Computed values

formula  space group  functional  result
Y3Ni4B4N3  I4/mmm  r2SCAN meta-GGA  Y 4d electron count per atom (filled states) 1.7; DOS-weighted average of E − E_F over occupied Y 4d states -3.90 eV; Ni 3d electron count per atom (filled states) 8.7; DOS-weighted average of E − E_F over occupied Ni 3d states -2.56 eV; B 2p electron count per atom (filled states) 2.3; DOS-weighted average of E − E_F over occupied B 2p states -4.81 eV
LaRh2B2N  I4/mmm  r2SCAN meta-GGA  B 2p electron count per atom (filled states) 2.1; DOS-weighted average of E − E_F over occupied B 2p states -4.96 eV; N 2p electron count per atom (filled states) 4.1; DOS-weighted average of E − E_F over occupied N 2p states -5.86 eV
Tl6SnBr8 (thallium tin bromide)  R-3  r2SCAN+rVV10  Tl 6s electron count per atom (filled states) 1.9; band center ε_6s − E_VBM of occupied Tl states -3.92 eV; Tl 6p electron count per atom (filled states) 0.8; Sn 5s electron count per atom (filled states) 1.9; band center ε_5s − E_VBM of occupied Sn states -4.86 eV; Sn 5p electron count per atom (filled states) 1.5
CoFeAm2O6 (cobalt iron americium oxide)  P2_1/c  r2SCAN+U  Am 5f electron count per atom (filled states) 6.2; band center ε_5f − E_VBM of occupied Am states -1.01 eV; O 2p electron count per atom (filled states) 4.9; band center ε_2p − E_VBM of occupied O states -4.36 eV
Mg3FeCr8O16 (magnesium iron chromium oxide)  P1  r2SCAN+U  Fe 3d electron count per atom (filled states) 6.2; band center ε_3d − E_VBM of occupied Fe states -3.52 eV; Cr 3d electron count per atom (filled states) 4.1; band center ε_3d − E_VBM of occupied Cr states -2.94 eV; O 2p electron count per atom (filled states) 5.1; band center ε_2p − E_VBM of occupied O states -4.41 eV
Sr3AuIn3  C2/m  r2SCAN meta-GGA  Au 5d electron count per atom (filled states) 9.7; DOS-weighted average of E − E_F over occupied Au 5d states -4.70 eV; In 5s electron count per atom (filled states) 1.5; DOS-weighted average of E − E_F over occupied In 5s states -5.17 eV; In 5p electron count per atom (filled states) 2.7; DOS-weighted average of E − E_F over occupied In 5p states -1.60 eV
C12H8CuN4O2  P-1  r2SCAN+rVV10  Cu 3d electron count per atom (filled states) 9.3; band center ε_3d − E_VBM of occupied Cu states -2.23 eV; C 2p electron count per atom (filled states) 2.5; band center ε_2p − E_VBM of occupied C states -5.42 eV; O 2p electron count per atom (filled states) 4.6; band center ε_2p − E_VBM of occupied O states -4.70 eV
K2LuIO6  Fm-3m  r2SCAN meta-GGA  I 5p electron count per atom (filled states) 1.4; band center ε_5p − E_VBM of occupied I states -6.23 eV; O 2p electron count per atom (filled states) 5.0; band center ε_2p − E_VBM of occupied O states -2.18 eV
K2NaPbF8 (potassium sodium lead fluoride)  P2/m  r2SCAN meta-GGA  F 2p electron count per atom (filled states) 5.6; band center ε_2p − E_VBM of occupied F states -1.05 eV
TlAlThS4  P21/m  r2SCAN+rVV10  Tl 6s electron count per atom (filled states) 1.9; band center ε_6s − E_VBM of occupied Tl states -3.75 eV; Tl 6p electron count per atom (filled states) 0.8; Al 3p electron count per atom (filled states) 1.6; Th 6d electron count per atom (filled states) 2.2; Th 5f electron count per atom (filled states) 0.6
BaCN2  Pnma  r2SCAN meta-GGA  Ba 5p electron count per atom (filled states) 6.0; band center ε_5p − E_VBM of occupied Ba states -11.47 eV; C 2p electron count per atom (filled states) 2.0; band center ε_2p − E_VBM of occupied C states -4.39 eV; N 2p electron count per atom (filled states) 4.2; band center ε_2p − E_VBM of occupied N states -2.65 eV
CaLaPuN3  P21/m  r2SCAN meta-GGA  Pu 5f electron count per atom (filled states) 5.0; band center ε_5f − E_VBM of occupied Pu states -1.18 eV; N 2p electron count per atom (filled states) 4.1; band center ε_2p − E_VBM of occupied N states -2.16 eV
CuGaP2Cl4  Ccce  r2SCAN+rVV10  Cl 3p electron count per atom (filled states) 5.4; band center ε_3p − E_VBM of occupied Cl states -2.79 eV
Sr2MgGa3Sn4 intermetallic  P-4m2  r2SCAN meta-GGA  Sn 5p electron count per atom (filled states) 3.1; DOS-weighted average of E − E_F over occupied Sn 5p states -2.90 eV
Cu5ZnGaAl2 intermetallic  Cmc2_1  r2SCAN meta-GGA  Ga 4p electron count per atom (filled states) 2.7; DOS-weighted average of E − E_F over occupied Ga 4p states -3.85 eV; Al 3p electron count per atom (filled states) 2.6; DOS-weighted average of E − E_F over occupied Al 3p states -4.05 eV
Mn4GaGeC2  P-6m2  r2SCAN meta-GGA  Ge 4s electron count per atom (filled states) 1.5; DOS-weighted average of E − E_F over occupied Ge 4s states -9.34 eV; Ge 4p electron count per atom (filled states) 2.9; DOS-weighted average of E − E_F over occupied Ge 4p states -4.24 eV; C 2p electron count per atom (filled states) 3.4; DOS-weighted average of E − E_F over occupied C 2p states -5.22 eV
Ti6AuZn intermetallic  Pm-3  r2SCAN meta-GGA  Ti 3d electron count per atom (filled states) 3.0; DOS-weighted average of E − E_F over occupied Ti 3d states -1.11 eV; Au 5d electron count per atom (filled states) 9.4; DOS-weighted average of E − E_F over occupied Au 5d states -5.59 eV; Zn 3d electron count per atom (filled states) 9.9; DOS-weighted average of E − E_F over occupied Zn 3d states -7.07 eV
InSn2Se3 (indium tin selenide)  Immm  r2SCAN+rVV10  Se 4p electron count per atom (filled states) 4.5; DOS-weighted average of E − E_F over occupied Se 4p states -3.55 eV
Ti5FeSb3 (titanium iron antimonide)  P6_3/mcm  r2SCAN meta-GGA  Sb 5p electron count per atom (filled states) 3.7; DOS-weighted average of E − E_F over occupied Sb 5p states -4.02 eV
Ni9S8 (nickel sulfide)  Fm-3m  r2SCAN meta-GGA  Ni 3d electron count per atom (filled states) 8.7; DOS-weighted average of E − E_F over occupied Ni 3d states -2.50 eV; S 3p electron count per atom (filled states) 4.6; DOS-weighted average of E − E_F over occupied S 3p states -5.13 eV
Rb2SrZn3F12  R-3m  r2SCAN meta-GGA  Rb 4p electron count per atom (filled states) 6.0; DOS-weighted average of E − E_F over occupied Rb 4p states -7.56 eV; Zn 3d electron count per atom (filled states) 9.7; DOS-weighted average of E − E_F over occupied Zn 3d states -4.38 eV; F 2p electron count per atom (filled states) 5.7; DOS-weighted average of E − E_F over occupied F 2p states -2.23 eV
Ti3CP  Cmcm  r2SCAN meta-GGA  Ti 3d electron count per atom (filled states) 2.9; DOS-weighted average of E − E_F over occupied Ti 3d states -2.20 eV; C 2p electron count per atom (filled states) 3.4; DOS-weighted average of E − E_F over occupied C 2p states -3.41 eV; P 3p electron count per atom (filled states) 3.9; DOS-weighted average of E − E_F over occupied P 3p states -4.15 eV
Ba2Au2Ga intermetallic  C2/m  r2SCAN meta-GGA  Ba 5p electron count per atom (filled states) 6.0; DOS-weighted average of E − E_F over occupied Ba 5p states -14.03 eV; Au 5d electron count per atom (filled states) 9.8; DOS-weighted average of E − E_F over occupied Au 5d states -4.56 eV; Ga 4s electron count per atom (filled states) 1.6; DOS-weighted average of E − E_F over occupied Ga 4s states -6.00 eV
MoPd12Ga3 intermetallic  P4/mmm  r2SCAN meta-GGA  Mo 4d electron count per atom (filled states) 5.0; DOS-weighted average of E − E_F over occupied Mo 4d states -3.13 eV; Pd 4d electron count per atom (filled states) 9.3; DOS-weighted average of E − E_F over occupied Pd 4d states -2.92 eV; Ga 4s electron count per atom (filled states) 1.2; DOS-weighted average of E − E_F over occupied Ga 4s states -6.41 eV